When monoclinic magnesium metavanadate (MgV2O6) (space group C2/m, monoclinic) is calculated with DD-RSH-CAM, the calculated band gap Eg is 5.8 eV.

When orthorhombic potassium calcium bromide (KCaBr3) (space group Cmcm, orthorhombic) (-2.25% equibiaxial strain in (001), other strain components zero) is calculated with DFT (PBEsol), the calculated band gap Eg is 4.4 eV.

When orthorhombic BeCdSSe (space group Pmc21, orthorhombic) is calculated with RS-DDH, the calculated band gap Eg is 3.2 eV.

We ran AK13 on Sc2Se2Te (space group Immm) (at 4 GPa) and found that its calculated band gap Eg is 1.0 eV.

When monoclinic InTaSe4 (space group P2/c, monoclinic) is calculated with HSE06 hybrid DFT (remark: doubtful), the calculated band gap Eg is 0.2 eV.

We ran HSE06 hybrid DFT on Hf2N2Te (space group Immm) and found that its calculated band gap Eg is 1.4 eV.

We ran HSE12s on tetragonal NiIn2 (space group I4/mcm, tetragonal) and found that its calculated band gap Eg is 0.0 eV.

We ran evGW0@r2SCAN on HfGeO4 (space group Cmmm) (+2% biaxial strain in the (001) plane) and found that its calculated band gap Eg is 3.8 eV.

When tetragonal CaYZn (space group I4mm, tetragonal) is calculated with HSE06 hybrid DFT, the calculated band gap Eg is 0.0 eV.

We ran r2SCAN meta-GGA on rhombohedral Hf3CN (space group R3m, rhombohedral) and found that its calculated band gap Eg is 0.0 eV.

We ran PBEsol+DMFT on trigonal Sn3NbS2Se3 (space group P3m1, trigonal) and found that its calculated band gap Eg is 0.0 eV.

When alpha-Ta2C (space group P-3m1) (+3.6% shear strain between [11-20] and [1-100]) is calculated with LDA (VWN), the calculated band gap Eg is 0.0 eV. When unstrained Ta2C (P-3m1) is measured, the band gap is 0 eV (a metal, no gap).

We ran HSE06 hybrid DFT on trigonal Ga2Al2N3As (space group P3m1, trigonal) (biaxial ε∥ = +1%, (0001) plane) and found that its calculated band gap Eg is 0.0 eV.

We ran HSE06+D3(BJ) on ZrS2 (space group R-3m) and found that its calculated band gap Eg is 1.6 eV. In experiments on ZrS2 (phase not stated), the band gap is 1.7 eV (bulk).

When CsBaBr3 (space group Pnma) (on the lattice of CsPbBr3) is calculated with DFT (PBEsol), the calculated band gap Eg is 4.2 eV.

When rhombohedral LaInTe2 (space group R3m, rhombohedral) is calculated with DFT (PBEsol), the calculated band gap Eg is 0.3 eV.